When orthorhombic Ni5Pt7 (Pmm2) is calculated with DFT (r2SCAN), the resistivity times mean free path along worst axis is 19.6 ×10⁻¹⁶ Ω m² and the spin polarisation of current is 39 %.
When In2TiO5 (Cmcm) is calculated with r²SCAN shifted to the HSE06 gap, the onset of direct absorption at 1 per μm is 4.58 eV, the computed onset above band gap is 0.41 eV, the onset of direct absorption at 10 per μm is 4.80 eV, the direct absorption at 589 nm is 0.00 per μm and the efficiency of an ideal solar cell 0.5 μm thick by direct absorption is 0.0 %.
When tetragonal CaNiRhSi2 (I-4m2) is calculated with DFT (r2SCAN), the shear modulus is 64.5 GPa, the Young's modulus is 164 GPa, the Poisson ratio is 0.27, the density is 5.40 g/cm³, the hydrostatic bulk modulus is 121 GPa and the universal anisotropy index is 0.26.
We ran DFT (r2SCAN) on trigonal LaCu(SO4)2 (P-3m1) and found that its electrons per atom (filled shells, La 5d) is 1.0, its band centre from the valence band top (filled shells, La 5d) is -6.91 eV, its electrons per atom (filled shells, La 4f) is 0.2, its band centre from the valence band top (filled shells, La 4f) is -5.40 eV, its electrons per atom (filled shells, Cu 3d) is 9.9 and its band centre from the valence band top (filled shells, Cu 3d) is -0.37 eV.
When monoclinic V4W5Mo (C2/m) is calculated with DFT (r2SCAN), the absorption of a small sphere in water (400 to 700 nm) is 11 μm²/μm³ and the absorption of a small sphere in water (700 to 1350 nm) is 4.2 μm²/μm³.
When tetragonal Rh3IrPt2 (P4/mmm) is calculated with DFT (r2SCAN), the nearest neighbours (Rh–Ir) is 2.67 Å, the nearest neighbours (Pt–Pt) is 2.72 Å and the nearest neighbours (Rh–Rh) is 2.72 Å.
When monoclinic YbSiF7 (P2_1) is calculated with DFT (r2SCAN), the electrons per atom (filled shells, F 2p) is 5.6 and the band centre from the valence band top (filled shells, F 2p) is -3.10 eV.
We ran DFT (r2SCAN) on Hf3TaMn4 (P4/mmm) and found that its states at Fermi level with spin-orbit coupling is 0.76 per eV per atom and its cohesive energy with spin-orbit coupling is 4.85 eV/atom.
When orthorhombic LaRu (Pnma) is calculated with DFT (r2SCAN), the colour CIELAB (L*) is 79, the colour CIELAB (a*) is 1, the colour CIELAB (b*) is -1 and the colour CIELAB (C*) is 1.
We ran DFT (r2SCAN) on hexagonal NaMo3S3 (P6_3/m) and found that its mean Bader charge (Na) is 0.89 e, its mean Bader charge (Mo) is 0.75 e and its mean Bader charge (S) is -1.05 e.
When monoclinic SnGeS3 (P2_1/c) is calculated with r²SCAN+rVV10 shifted to the HSE06 gap, the computed onset above band gap is 0.28 eV, the onset of direct absorption at 10 per μm is 3.11 eV, the direct absorption at 589 nm is 0.00 per μm and the efficiency of an ideal solar cell 0.5 μm thick by direct absorption is 12.1 %.
When cubic InSn2Bi (Fm-3m) is calculated with r²SCAN+rVV10, the formation energy is 0.16 eV per atom.
We ran DFT (r2SCAN) on monoclinic Rb5NaF6 (C2/m) and found that its formation energy is -2.84 eV per atom.
We ran DFT (r2SCAN) on monoclinic TaFe2Pt8 (C2/m) and found that its states at Fermi level with spin-orbit coupling is 0.65 per eV per atom and its cohesive energy with spin-orbit coupling is 5.68 eV/atom.
We ran DFT (r2SCAN) on orthorhombic Ti2NbSb2 (Cmc2_1) and found that its nearest neighbours (Ti–Sb) is 2.71 Å and its nearest neighbours (Nb–Sb) is 2.86 Å.
We ran r²SCAN+U on CaCu3V4O12 (R-3) and found that its log moment slope with log volume is 0.92 and its hydrostatic bulk modulus is 225 GPa.